Computed values

Bi2Cd2Na (P-3m1)
functional: r2SCAN meta-GGA
total magnetic moment per atom: 0.00 Bohr magnetons per atom

RuBr2F2 (Cmmm)
functional: r2SCAN+rVV10
total magnetic moment per atom: 0.00 Bohr magnetons per atom

SnCu2Tl2S4 (C222)
functional: HSEsol
total magnetic moment per atom: 0.00 Bohr magnetons per atom

Bi4Hg3Ba3 (I-43d)
functional: DFT (PBE)
total magnetic moment per atom: 0.00 Bohr magnetons per atom

CrMn3RbO8 (Cm)
functional: r2SCAN+rVV10
total magnetic moment per atom: 0.00 Bohr magnetons per atom

HgAu3Pd3Ho (R-3m)
functional: vdW-DF3-opt2
remark: 4f moments left out
total magnetic moment per atom: 0.00 Bohr magnetons per atom

Co4H (P63/mmc)
functional: r2SCAN meta-GGA
total magnetic moment per atom: 1.35 Bohr magnetons per atom

PbPt2La5 (I4/mcm)
functional: DFT (PBE)
total magnetic moment per atom: 0.00 Bohr magnetons per atom

Ga2Ni7O10 (P-3m1)
functional: r2SCAN+U
remark: the magnetic order is undecided
total magnetic moment per atom: 0.11 Bohr magnetons per atom

RuGaCl7 (P-1)
functional: r2SCAN+rVV10
total magnetic moment per atom: 0.00 Bohr magnetons per atom

GaZnPr (P-6m2)
functional: r2SCAN meta-GGA
remark: 4f moments left out
total magnetic moment per atom: 0.00 Bohr magnetons per atom

La3GdO6 (P3m1)
functional: r2SCAN meta-GGA
total magnetic moment per atom: 0.00 Bohr magnetons per atom

Cs2Be2O3 (Fmm2)
functional: r2SCAN+rVV10
total magnetic moment per atom: 0.00 Bohr magnetons per atom

V2MgO6 (I4/mmm)
functional: DFT (PBEsol)
total magnetic moment per atom: 0.00 Bohr magnetons per atom

MoMnCoO6 (P-421m)
functional: r2SCAN+rVV10
total magnetic moment per atom: 0.00 Bohr magnetons per atom

Mn4Y2Ba3O11 (I4/mmm)
functional: r2SCAN meta-GGA
total magnetic moment per atom: 0.00 Bohr magnetons per atom

CdAgTlSe2 (P2/m)
functional: r2SCAN+rVV10
total magnetic moment per atom: 0.00 Bohr magnetons per atom

YLi5S4 (R3m)
functional: r2SCAN meta-GGA
total magnetic moment per atom: 0.00 Bohr magnetons per atom

VCrO3 (Ibca)
functional: r2SCAN+U
remark: the magnetic order is undecided
total magnetic moment per atom: 0.60 Bohr magnetons per atom

NiCaO3 (P6322)
functional: r2SCAN meta-GGA
total magnetic moment per atom: 0.00 Bohr magnetons per atom

TiFeCo4Si2 (R-3m)
functional: r2SCAN meta-GGA
total magnetic moment per atom: 1.00 Bohr magnetons per atom

P3N3Br8 (P1)
functional: r2SCAN meta-GGA
total magnetic moment per atom: 0.00 Bohr magnetons per atom

Mn2OSe (P-4m2)
functional: HSE06 hybrid DFT
total magnetic moment per atom: 0.00 Bohr magnetons per atom

Ni2CuO3 (Immm)
functional: r2SCAN+U
total magnetic moment per atom: 0.00 Bohr magnetons per atom